1. Zr2HfO3 (P-62m, hexagonal): r2SCAN meta-GGA volume 13 Å³ per atom
2. LiIr3 (Imm2): DFT (PBE) net magnetic moment 0.0 μB per atom